Formula, Symmetry, Case, Theory, Result
1T-NiTe2, P-3m1, +1.5% biaxial strain in the (10-10) plane, LDA, D(E) averaged from about 0.2 eV below to about 0.2 eV above E_F 0.525 states/eV per atom; Fermi velocity averaged over the Fermi surface 6.095 10⁵ m/s; energy difference ΔE with respect to the unstrained lattice 3.367 meV/atom; average in-plane stress (σ_xx + σ_yy)/2 (tensile > 0) 1.719 GPa
Sn4ZnSe5, I4/mmm, at 2 GPa, r2SCAN, D(E) averaged from about 0.2 eV below to about 0.2 eV above E_F 0.077 states/eV per atom
In2CO, P-6m2, -, PBE, D(E) averaged from about 0.2 eV below to about 0.2 eV above E_F 0.137 states/eV per atom
Co2PI, P-6m2, at 10 GPa, PBE, D(E) averaged from about 0.2 eV below to about 0.2 eV above E_F 0.706 states/eV per atom; Fermi velocity averaged over the Fermi surface 3.231 10⁵ m/s
Hf5CN4, R-3m, -, PBEsol, D(E) averaged from about 0.2 eV below to about 0.2 eV above E_F 0.291 states/eV per atom
Ti6InSb, P-6m2, at 7.5 GPa, PBE, D(E) averaged from about 0.2 eV below to about 0.2 eV above E_F 1.045 states/eV per atom
Au3Sn, Fm-3m, -, r2SCAN, D(E) averaged from about 0.2 eV below to about 0.2 eV above E_F 0.199 states/eV per atom
NaAuH2O2, Pm, at 8 GPa, PBEsol, D(E) averaged from about 0.2 eV below to about 0.2 eV above E_F 0.103 states/eV per atom